Calculations on NiPtRuSi6 [#156] with DFT-PBEsol yield a calculated band gap of 0.00 eV.
Calculations on beta-germanium nitride [P6$_{3}$/m] ((0001) in-plane biaxial strain of +2%, no out-of-plane cell relaxation) with DFT-PBE yield a mean in-plane stress, positive in tension of 7.990 GPa.
Calculations on Ti$_{2}$BiAlO$_{6}$ [P4/mmm] (2.5 GPa) with BLYP yield a density of states within about 0.2 eV of the Fermi level of 0.085 states/eV per atom.
Calculations on TiGeC$_{2}$ [P6$_{3}$mc] with PET-OMat-S (machine-learned potential) yield an energy of formation of 0.20 eV per atom.